First-principles data

We ran PBEsol+DMFT on B substituting for Cu in Sr2CuO3 [Immm] (1 in 5) and found that its long-time d-shell moment in the paramagnet (maximum over sites) is 0.022 μ_B and its maximum short-time (τ = 0) d-shell moment is 0.318 μ_B. When the (001) Sc2MoO6 surface [P4_2/mnm] (4.6 Å film) is calculated with HSE, the electron affinity (EA) is 1.96 eV. We ran r²SCAN on Zn substituting for In (site 3 of 4) in In4AlP4As [Imm2] (1 in 12) and found that its computed largest Eg near the Fermi energy is 1.242 eV and its computed E_LUMO − E_HOMO is 0.000 eV. When Cd6SnSi5P9As3 [P1] (far pair) is calculated with SOGGA11 (remark: doubtful: it includes the strain energy of another functional's geometry), the energy of the pair relative to the two isolated defects is -0.047 eV. We ran GGA-PBEsol on Fe_Al (next to 6 Al and 6 Nb) in Nb3Al5 [P4/mmm] (1 in 20) (remark: doubtful) and found that its net spin magnetisation per cell is 1.376 μ_B. We ran SOGGA on LiCo6Ge6 [P6/mmm] and found that its D(E) averaged from about 0.4 eV below to about 0.4 eV above EF is 0.778 states/eV per atom. We ran GGA-PBEsol on Cd2HgSe2Te [P3m1] and found that its B0 is 48 GPa. We ran r2SCAN+D3(BJ)-ATM on In substituting for Cu in Pt2CuAl [P4/mmm] (1 in 8) and found that its D(E) averaged from about 0.4 eV below to about 0.4 eV above EF is 0.211 states/eV per atom. We ran GGA-PBEsol on Pd3Au2AgSn6 [C2/m] and found that its volume is 20.9 A^3/atom. When MgY2Sc [P4mm] is calculated with PET-OMat-S (machine-learned potential), the volume is 28.1 A^3/atom. When a (001)-cut slab of CsHg2GaSe4 (about 9 Å thick (on the ordered crystal's own axes), with Cu for the outermost Hg) is calculated with r²SCAN, the computed energy gap is 0.24 eV. We ran vdW-DF3-opt1 on a (110)-cut slab of MgAuIn (about 9 Å thick, with Hg for the outermost Au) and found that its workfunction is 4.27 eV. When Pd2NiTe6 [P-31m] is calculated with SevenNet-0 (machine-learned potential), the elastic constant C11 is 67.97 GPa, the elastic constant C12 is 52.81 GPa, the elastic constant C13 is 37.39 GPa, the elastic constant C33 is 43.11 GPa and the elastic constant C44 is 0.12 GPa. When Ti4Ag5Au [Amm2] is calculated with N12, the D(E) averaged from about 0.4 eV below to about 0.4 eV above EF is 1.170 states/eV per atom, the spin polarisation near the Fermi level is 2.93 % and the maximum atom-resolved spin moment is 0.381 μ_B. We ran GGA-PBEsol on the (100) surface of SrAuGa2Sn [Imm2] (6.5 Å film) (remark: doubtful) and found that its D(E) averaged from about 0.2 eV below to about 0.2 eV above EF is 0.575 states/eV per atom. When Sr2CdPAs [Cmc2_1] is calculated with HISS+SOC, the computed energy gap is 1.61 eV. We ran LDA on the (101) surface of TiZn [P4/mmm] (4.5 Å film) and found that its workfunction is 4.51 eV. We ran r2SCAN+SOC on a neutral N vacancy (site 1 of 2) in ZrNb4VN6 [R3] (48-atom cell) and found that its D(E) averaged from about 0.4 eV below to about 0.4 eV above EF is 0.340 states/eV per atom. When YSc2GaO [Cmcm] is calculated with r²SCAN, the D(E) averaged from about 0.4 eV below to about 0.4 eV above EF is 0.709 states/eV per atom, the Voigt–Reuss–Hill shear modulus is 62.54 GPa, the E_VRH is 153.6 GPa, the mixing enthalpy with respect to Cmcm Y3GaO and Cmcm Sc3GaO is 53.18 meV atom⁻¹, the Poisson's ratio νH in the Hill approximation is 0.228 and the polycrystalline longitudinal elastic wave velocity vl is 6.045 km/s. We ran PET-OMAD-S (machine-learned potential) on Cd4ZnHgS6 [Cm] and found that its Voigt–Reuss–Hill shear modulus is 19.04 GPa, its E_VRH is 51.83 GPa, its max. Γ phonon freq. (computed cell) is 300.9 cm⁻¹, its mixing enthalpy with respect to Imm2 Cd2HgS3 and Imm2 Cd2ZnS3 is 2.18 meV atom⁻¹, its Poisson's ratio νH in the Hill approximation is 0.361 and its polycrystalline longitudinal elastic wave velocity vl is 4.070 km/s. We ran GGA-PBEsol on BaGaAlSeS3 [Aem2] and found that its heat of formation is -1.31 eV per atom. When Au_Ir in Y4RuIr [C2/c] (1 in 4) is calculated with HSE, the energy of substitution is 0.52 eV. We ran r2SCAN+D4 on the (100) Sr2As surface [I4/mmm] (7.1 Å film) and found that its surface energy per unit area is 0.56 J m-2. We ran GGA-PBEsol on N substituting for O (3-fold site) in V2O5 [C2/m] (1 in 20) and found that its net spin magnetisation per cell is 1 μ_B and its maximum atom-resolved spin moment is 0.595 μ_B. When Rb2HOBr [P2_1/m] is calculated with HISS, the computed energy gap is 5.64 eV. When the (110) Zr4ZnIn surface [C2/m] (14.5 Å film) is calculated with r²SCAN, the workfunction is 3.73 eV. When W substituting for Co in D019 MoCo3 [P63/mmc] (1 in 18) is calculated with PBEsol+DMFT, the long-time d-shell moment in the paramagnet (maximum over sites) is 0.305 μ_B and the maximum short-time (τ = 0) d-shell moment is 1.775 μ_B. When Ba3CrN3 [P6_3/m] is calculated with HSE, the computed energy gap is 0.00 eV. We ran LDA on NaHgPO4 [Cmcm] (remark: doubtful) and found that its computed largest Eg near the Fermi energy is 1.616 eV. When neutral Va_Au in AuAg2In [P-3m1] (36-atom cell) is calculated with r²SCAN, the avg. 1NN radial relaxation around the defect (+ outward, − inward) is -0.053 Å and the largest atomic shift in the host crystal is 0.077 Å. When a two-dimensional structure of Pt3Sn2SeS9 [Cm] (1 layer) is calculated with optB88-vdW (remark: doubtful), the ionization potential is 5.90 eV. We ran rev-vdW-DF2 on neutral Va_Te in CdI2-type HfTe2 (27-atom cell) and found that its D(E) averaged from about 0.4 eV below to about 0.4 eV above EF is 0.422 states/eV per atom.